Task: estimate the r2SCAN+rVV10 result for SrBi2O6 [P-31m].
Answer: ΔHf -1.55 eV/atom

Q: What does GGA-PBEsol give for Y5GaS4 [Cmcm]?
A: The ΔHf is -1.86 eV/atom.

Q: What does r²SCAN give for half-Heusler MgPdSb [F-43m]?
A: The ΔHf is -0.67 eV/atom.

Q: What does r²SCAN give for BaTmCuS3 [Cmcm]?
A: The ΔHf is -2.00 eV/atom.

Q: What does GGA-PBEsol give for Li6CdZn5V5SbO24 [P1]?
A: The ΔHf is -2.03 eV/atom.

Q: What does r²SCAN give for Pt4Ga3Ge5 [P-43m]?
A: The ΔHf is -0.44 eV/atom.

Q: What does r2SCAN+U give for Cs4Fe5Ge7O24 [P-1]?
A: The ΔHf is -1.85 eV/atom.

Task: estimate the HSEsol result for Al6CON4 [P2_1].
Answer: ΔHf -1.52 eV/atom

Q: What does r²SCAN give for S4O11 [P21]?
A: The ΔHf is -1.10 eV/atom.

Task: estimate the HSE result for MgMnTa4O12 [Cmmm].
Answer: ΔHf -2.87 eV/atom

Task: estimate the HSE result for CdGa2P4H4 [I-4].
Answer: ΔHf -0.24 eV/atom

Q: What does r²SCAN give for Pd2AgAu3 [Amm2]?
A: The ΔHf is -0.10 eV/atom.

Q: What does optB86b-vdW give for Sr3In8SiI32 [C2/m]?
A: The ΔHf is -0.67 eV/atom.

Q: What does r²SCAN give for LiCaZnSiC6 [P3m1]?
A: The ΔHf is -0.16 eV/atom.

Q: What does r²SCAN give for Ta30N49 [Cm]?
A: The ΔHf is -1.25 eV/atom.

Q: What does r²SCAN give for LiTa5O13 [Pmc2_1] (spin-restricted)?
A: The ΔHf is -3.04 eV/atom.